{"compound": "B4CdN4", "space_group": "P-6m2", "method": "r²SCAN, for the best-conducting or the mean polarisation", "interband onset energy (interband ε₂ = 1, best-conducting or average polarisation) [eV]": 1.31, "ħω_p of the lowest plasmon (most conductive polarisation or polarisation average) [eV]": 1.21}
{"compound": "La3Mg2N4", "space_group": "R-3m", "method": "r²SCAN+rVV10, for the best-conducting or the mean polarisation", "interband onset energy (interband ε₂ = 1, best-conducting or average polarisation) [eV]": 0.90, "ħω_p of the lowest plasmon (most conductive polarisation or polarisation average) [eV]": 1.59}
{"compound": "Ga6N5O", "space_group": "P3m1", "method": "r²SCAN, for the best-conducting or the mean polarisation", "interband onset energy (interband ε₂ = 1, best-conducting or average polarisation) [eV]": 0.75, "ħω_p of the lowest plasmon (most conductive polarisation or polarisation average) [eV]": 1.06}
{"compound": "BaFS", "space_group": "P4/nmm", "method": "r²SCAN, for the best-conducting or the mean polarisation", "interband onset energy (interband ε₂ = 1, best-conducting or average polarisation) [eV]": 5.78, "ħω_p of the lowest plasmon (most conductive polarisation or polarisation average) [eV]": 3.20}
{"compound": "N3Y2Zr", "space_group": "P-3m1", "method": "r²SCAN, for the best-conducting or the mean polarisation", "interband onset energy (interband ε₂ = 1, best-conducting or average polarisation) [eV]": 0.37, "ħω_p of the lowest plasmon (most conductive polarisation or polarisation average) [eV]": 1.95}
{"compound": "Bi2Ga3In2O11Sn", "space_group": "P3m1", "method": "r²SCAN, for the best-conducting or the mean polarisation", "interband onset energy (interband ε₂ = 1, best-conducting or average polarisation) [eV]": 0.47, "ħω_p of the lowest plasmon (most conductive polarisation or polarisation average) [eV]": 1.64}
{"compound": "Au2Al7N7", "space_group": "P3m1", "method": "r²SCAN, for the best-conducting or the mean polarisation", "interband onset energy (interband ε₂ = 1, best-conducting or average polarisation) [eV]": 0.48}
{"compound": "CaN2O2Sc3", "space_group": "R-3m", "method": "r²SCAN, for the best-conducting or the mean polarisation", "interband onset energy (interband ε₂ = 1, best-conducting or average polarisation) [eV]": 0.66, "ħω_p of the lowest plasmon (most conductive polarisation or polarisation average) [eV]": 2.03}
{"compound": "HfN4Sc3", "space_group": "Cmmm", "method": "r²SCAN+rVV10, for the best-conducting or the mean polarisation", "interband onset energy (interband ε₂ = 1, best-conducting or average polarisation) [eV]": 0.55, "ħω_p of the lowest plasmon (most conductive polarisation or polarisation average) [eV]": 1.87}
{"compound": "In3S3Se", "space_group": "R3m", "method": "r²SCAN+rVV10, for the best-conducting or the mean polarisation", "interband onset energy (interband ε₂ = 1, best-conducting or average polarisation) [eV]": 2.30, "ħω_p of the lowest plasmon (most conductive polarisation or polarisation average) [eV]": 1.40}
{"compound": "KS3W3", "space_group": "P63/m", "method": "r²SCAN, for the best-conducting or the mean polarisation", "interband onset energy (interband ε₂ = 1, best-conducting or average polarisation) [eV]": 2.35, "ħω_p of the lowest plasmon (most conductive polarisation or polarisation average) [eV]": 0.96}
{"compound": "In5O8Sn", "space_group": "F-43m", "method": "r²SCAN+rVV10, for the best-conducting or the mean polarisation", "interband onset energy (interband ε₂ = 1, best-conducting or average polarisation) [eV]": 1.05, "ħω_p of the lowest plasmon (most conductive polarisation or polarisation average) [eV]": 0.67}